Re at the Σ9 (114)[1-10] symmetric tilt grain boundary in bcc W, one solute atom per 0.85 nm² by RPBE (remark: the same calculation in r2SCAN missed its lab check) => segregation energy from a substitutional site in bulk W (negative if bound) (most stable site) -0.73 eV